Simulation summary

Crystal & Space group & System & Functional & Quadrupole coupling eQVzz/h of ²⁷Al [MHz] & Net spin on the atom (in its Voronoi cell) [electrons] \\
\hline
wurtzite AlN & P6$_{3}$mc & pair made of Al-site Zn and an Al vacancy (Zn$_{\mathrm{Al}}$–V$_{\mathrm{Al}}$), charge -1, spin 3/2, about Cs symmetry, nucleus: Al with 4 N at 1.83 to 1.90 Å, 3.86 Å from the atom with the most spin, mean of 2 alike & PBEsol on HSE06 geometries & -6.36 & 0.005 \\
α-Al$_{2}$O$_{3}$ & R$\bar{3}$c & interstitial Ta atom (Ta$_{\mathrm{i}}$), charge 0, spin 1/2, about C1 symmetry, nucleus: Al with 6 O at 1.83 to 2.05 Å, 2.96 Å from the atom with the most spin & r2SCAN on HSE06 geometries & -5.41 & 0.004 \\